Computed values

Ti9W4Co (P63/mmc); DFT (r2SCAN); states at Fermi level with spin-orbit coupling 1.02 per eV per atom; cohesive energy with spin-orbit coupling 5.50 eV/atom